Calculated properties

r2SCAN run on amorphous In-Zn oxide (In:Zn = 2:1), O atom (bonded to 4 In; to 3 In and 1 Zn without the defect; 3.12 Å from the defect) at interstitial H (charge -1; as H on metal; nearest metals Zn at 1.7 Å, In at 1.9 Å, In at 2.7 Å, In at 3.1 Å and In at 3.2 Å) (remark: such values missed their lab check; a learned potential made the glass; usually not the lowest form at this charge) finished: C_Q(¹⁷O) = -2.66 MHz, electric-field-gradient (EFG) asymmetry η = 0.68
RPBE//rev-vdW-DF2 run on reaction Co(iPr-amd)2* + H* → Co(iPr-amd)* + HiPr-amd* on Co(0001), HiPr-amd: N,N'-diisopropylacetamidine, iPr-amd: N,N'-diisopropylacetamidinate (remark: a lower minimum lies just before the saddle; DFT didn't follow the whole path) finished: activation barrier from reactants adsorbed at infinite separation = 0.74 eV
PBE0-D3(BJ)//ωB97X-D3(BJ) run on gas-phase dissociative electron attachment e⁻ + ScCl3(PMe3) → ScCl2(PMe3) + Cl⁻ (remark: not checked against measurements) finished: 0 K thermochemical limit for the reaction = 1.86 eV
r2SCAN with half a core hole run on amorphous oxide of Ga and Zn in the atomic ratio 1:2, O atom (neighbours Ga at 1.83 Å (which has 5 O), Zn at 1.92 Å (4 O), Zn at 1.93 Å (3 O); 2.93 Å from the defect) at an O vacancy (charge 0; the missing O was bonded to 1 Ga and 3 Zn; nearest metals Zn at 1.4 Å, Zn at 1.8 Å, Zn at 1.8 Å, Ga at 3.2 Å and Zn at 3.2 Å), spectral broadening 1 eV, measured ZnO peak used as the energy calibration standard (remark: not checked against measurements; a learned potential made the glass; includes a lasting rearrangement of the glass) finished: cross section at the 1st of 2 maxima in the O K-edge NEXAFS spectrum = 1.35 Mb, σ_peak (O K-edge, 2nd of 2 peaks) = 0.45 Mb
RPBE on r2SCAN geometries run on RuSi in Pm-3m, vacancy-mediated migration of nickel, occupying the Ru lattice site, associated with a missing Ru atom (remark: the same calculation in r2SCAN missed its lab check; an upper bound) finished: extrinsic diffusion activation energy (fixed vacancy concentration) = 3.06 eV
harmonic transition-state theory on RPBE//rev-vdW-DF2 run on Si2Cl6* → SiCl2SiCl3* + Cl* on Ni-precovered, Si-terminated NiSi2(111) (15.6 Ni/nm²), lateral cell area: 1.15 nm² (remark: the saddle is mainly another motion than the bond's breaking; may be too fast, as any rise to the separated fragments isn't counted) finished: common logarithm of the reaction probability per molecule striking the surface from the gas at 300 °C = -13.6
r2SCAN run on amorphous oxide of Ga and Zn in the atomic ratio 2:1, O atom (bonded to 3 Ga; 3.32 Å from the defect) at an O vacancy holding one H (charge +1; as H on metal; the missing O was bonded to 2 Ga and 2 Zn; nearest metals Ga at 2.2 Å, Zn at 2.4 Å, Ga at 2.4 Å, Zn at 2.6 Å and Ga at 3.5 Å) (remark: not checked against measurements; a learned potential made the glass; without the cell's charged background, about 0.2 eV higher per unit of positive charge; with the core hole its sign may differ) finished: ΔE_B(O 1s, initial state) with respect to the pristine-film O average = 0.14 eV, initial-state ΔBE(O 1s) vs. the same atom without the defect = -0.93 eV
r2SCAN+rVV10//rev-vdW-DF2 run on reaction Co(tmeda)Cl2* → CoCl2* + tmeda* on Co/Si-terminated CoSi2(110), tmeda: tetramethylethylenediamine (remark: the same calculation in rev-vdW-DF2 missed its lab check; the path may rise further; only an estimate, as no saddle converged) finished: reaction barrier measured from the adsorbed reactant = 0.33 eV, transition-state energy referenced to the vapor-phase reactant = -1.55 eV
r2SCAN run on c-BN, (C_{B} + C_{B}) complex, charge 0, C2v symmetry, atom: the other of the defect's two C, with 3 N and 1 C as neighbours finished: Einstein wavenumber ν̃_E in the stiffest direction with the remaining atoms held fixed = 1056 cm-1, second-highest vibrational wavenumber from the single-atom partial Hessian (all other atoms frozen) = 1044 cm-1, single-atom vibrational frequency in the softest direction with all other atoms frozen = 802 cm-1
HSE06 run on rutile GeO2 in P4_2/mnm, Fe_{Ge}, lowest-energy configuration for each charge state (remark: not checked against measurements) finished: ε(0/−) − E_v = 1.30 eV, shift per unit pressure of the (0/-1) defect level measured from the valence band edge, E_T − E_V = 42 meV/GPa, pressure coefficient of the depth of the (0/-1) charge transition level below the conduction band edge = 11 meV/GPa
ωB97X-D3(BJ) run on intermediate minimum on the potential energy surface for the gas-phase ligand exchange TaH(CH3)2Cl2 + BH3 → TaH2(CH3)Cl2 + BH2CH3, spin singlet, original and newly formed bonds coexisting finished: d(Ta–C) for the bond broken by the reaction = 2.54 Å, Mayer bond order of the Ta–C bond broken in the reaction = 0.28, d(B–H) for the bond broken by the reaction = 1.28 Å, Mayer bond order of the B–H bond broken in the reaction = 0.58, tantalum–hydrogen distance for the bond that the reaction forms = 1.95 Å, Ta–H Mayer BO (bond made in the reaction) = 0.36
harmonic transition-state theory on optB88-vdW//rev-vdW-DF2 run on dissociation of adsorbed CH3OH into CH2OH* and H* on Ru(0001) bearing 1.3 2,3-dimethyl-1,3-butadiene per nm², 1.59 nm² cell, dmbd: 2,3-dimethylbutadiene (remark: the same calculation in rev-vdW-DF2 missed its lab check on clean surfaces' barriers; any barrier to entering the layer is left out) finished: log10(reaction probability per collision from the gas) at 300 °C, site blocking by the layer ignored = -4.2